Calculated properties

- MgZrIrGa in F$\bar{4}$3m, No. 216: PET-OMat-S (machine-learned potential) (remark: without LO-TO splitting) top optical phonon 298 cm-1
- perovskite potassium magnesium trifluoride in Pm$\bar{3}$m, No. 221, +3.38% shear strain between [001] and [110]: DFT (PBEsol) energy relative to the unstrained cell 2.065 meV/atom, shear stress 1.568 GPa
- ordered Sn$_{0.25}$Si$_{0.75}$ in P$\bar{4}$m2, No. 115, at 2 GPa: DFT (PBEsol) lowest optical phonon at the zone centre (negative if imaginary) 80.54 cm⁻¹
- BaSI in C2/m, No. 12: HSE06 hybrid DFT volume 37 Å³/atom
- Ga$_4$In$_2$N$_2$SbAs$_3$ in P1, No. 1: DFT (PBEsol) energy of formation -0.2 eV/atom
- CrB-type yttrium monosilicide, -4.5% uniaxial strain along [010], other dimensions held: DFT (PBEsol) lowest optical phonon at the zone centre (negative if imaginary) 159.8 cm⁻¹
- CsNaAg2Se2 in P-3m1: PET-OMAD-S (machine-learned potential) elastic constant C44 14.62 GPa, Poisson's ratio (Hill average) 0.279, longitudinal speed of sound in a polycrystal 3.105 km/s, transverse speed of sound in a polycrystal 1.720 km/s, elastic Debye temperature 192.9 K
- AsOF in Pna2$_1$, No. 33, +3% uniaxial strain along [001], other dimensions held: r2SCAN+D3(BJ) energy relative to the unstrained cell 1.173 meV/atom, uniaxial stress, positive in tension 0.734 GPa
- RuGe$_2$ in C2/m, No. 12, +1% uniaxial strain along [100]: r2SCAN meta-GGA longest distance from Ge to its first shell of neighbours 3.349 Å, mean transverse strain -0.242 %
- LaCoBN in P4/nmm, No. 129: HSE06 hybrid DFT bulk modulus 174 GPa
- PdPtS$_4$Cl$_4$ in P$\bar{1}$, No. 2: rVV10 shear modulus (Hill average) 19.06 GPa, Young's modulus (Hill average) 48.73 GPa, highest zone-centre vibration of the computed cell 418.7 cm⁻¹, energy of mixing from PtS2Cl2 and PdS2Cl2 in the C2/m structure -0.080 meV/atom, Poisson's ratio (Hill average) 0.279
- TiTaW4 in Cmmm: TPSS density of states within about 0.2 eV of the Fermi level 0.681 states/eV per atom
- Sr$_6$AlFeO$_2$ in Fm$\bar{3}$m, No. 225, -0.5% uniaxial strain along [111]: r2SCAN meta-GGA (remark: doubtful: the cell isn't fully relaxed) net moment 0.1 μB/atom
- ScTa$_3$Zr$_2$ in P$\bar{6}$2m, No. 189, on the lattice of ScHf3Zr2: HSE06 hybrid DFT computed band gap 0.0 eV
- ScAuAg$_2$ in I4/mmm, No. 139: optB88-vdW volume 18 Å³/atom
- Ru$_4$Ni$_3$PdP$_4$ in P$\bar{4}$3m, No. 215: HSE06 hybrid DFT energy of formation -0.6 eV/atom
- Sr$_2$CAs$_2$ClBr in Cm, No. 8: r2SCAN meta-GGA (remark: without LO-TO splitting) top optical phonon 1119 cm-1
- Cd3Sn in Pm-3m: r2SCAN meta-GGA (remark: without LO-TO splitting) top optical phonon 110 cm-1
- La$_3$YS$_4$ in Cmmm, No. 65: HSE06 hybrid DFT computed band gap 0.0 eV
- TaV$_4$W in F$\bar{4}$3m, No. 216: r2SCAN meta-GGA electron-phonon coupling constant λ 0.110, electrons' mean free path at 300 K 21.88 nm
- Ni$_3$Cu in I4/mmm, No. 139: PBEsol+DMFT largest lasting moment of a d shell in the paramagnet 0.308 μB, largest instantaneous moment of a d shell 1.020 μB, mass enhancement of the quasiparticles 2.268
- Pd$_2$Ag$_2$Al in I4/mmm, No. 139, +1.5% shear strain between [100] and [001]: DFT (PBEsol) density of states within about 0.2 eV of the Fermi level 0.272 states/eV per atom, energy relative to the unstrained cell 0.715 meV/atom, shear stress 1.046 GPa
- carbon diselenide (CSe$_2$) in Cmce, No. 64, at 6 GPa: HSE06+D3 (remark: without LO-TO splitting) top optical phonon 1331 cm-1
- K$_2$AlInTe$_4$ in I$\bar{4}$2m, No. 121: HSE06 hybrid DFT volume 34 Å³/atom